Simulation summary

1. Si0.5Ge0.5(100)(2×1) with two F per dimer (one on each atom), etch step (*Ge)(*Si)(*SiF)GeF + HF(g) → (*Si)(*SiF)GeF2 + *GeH (HF breaking the Ge-Ge back bond), at the Ge initially bonded to F (1.75 Å), Si (2.40 Å), Si (2.47 Å) and Ge (2.43 Å), breaking its 2.43 Å bond, 1.22 nm² cell: r2SCAN+rVV10 (remark: one random arrangement of the alloy) change in the cell's outward dipole (at the transition state, from the surface before the step) 0.03 e Å, Hirshfeld charge of the reacting F atom (at the transition state) -0.11 e, Hirshfeld charge of the reacting H atom (at the transition state) 0.06 e, change in the cell's outward dipole (with the products adsorbed, from the surface before the step) -0.07 e Å
2. (0001)-oriented SiO2 in the α-quartz phase with an uncovered, siloxane-bridged surface, reaction AlMe3 → AlMe2* + Me* (dissociative adsorption), cell area 1.44 nm²: r2SCAN+rVV10 (remark: another bond may react more easily; may be largely strain) change in the cell's outward dipole (with the products adsorbed, from the surface before the step) 0.29 e Å